Calculated properties

Ru(0001) slab with an ordered (2×2) overlayer of O adatoms in threefold hcp positions (¼ monolayer), Br atom (bonded to 3 Ru of the surface) of reacted TiBr4 (split into Br3Ti (on O and Ru) and Br (on Ru)), surface coverage 0.99 nm⁻²
functional: r²SCAN+rVV10
remark: other products may be lower
shortest bond length Br-Ru (to the surface): 2.58 Å
longest bond length Br-Ru (to the surface): 2.65 Å
height above the adsorbate-free surface's top heavy atom: 1.0 Å